DFT results

At the HSE06 level, a complex of a Si substitutional on As and an As vacancy (Si_As–V_As) in zinc-blende BAs (remark: Si_As–v_As(0) can rearrange into a lower defect) shows a total magnetisation (charge state 0) of 0 Bohr magnetons.

At the r2SCAN+U level, a (100)-oriented ScCrF6 surface in No. 225 (F-terminated, with ScCrF4 beneath) shows a sphere-integrated magnetisation of the outermost chromium atoms of 2.26 Bohr magnetons.